{"formula": "decomposition of adsorbed CCHCH(C)O to adsorbed CCHCHO and adsorbed atomic carbon on the Ir(111) surface", "xc": "RPBE//rev-vdW-DF2", "activation barrier relative to the adsorbed reactant [eV]": 0.55}
{"formula": "reaction Ru(acac)3* → Ru(CH3C(O)CC(CH3)O)(acac)2* + H* on Ru/Si-terminated CsCl-type RuSi(110)", "case": "acac: acetylacetonate", "xc": "optB88-vdW//rev-vdW-DF2", "remark": "the same calculation in rev-vdW-DF2 missed its lab check; the barrier may be too low, as DFT didn't follow the whole path", "activation barrier relative to the adsorbed reactant [eV]": 0.88, "transition-state level on the energy profile, with the gas-phase reactant as zero [eV]": -0.44}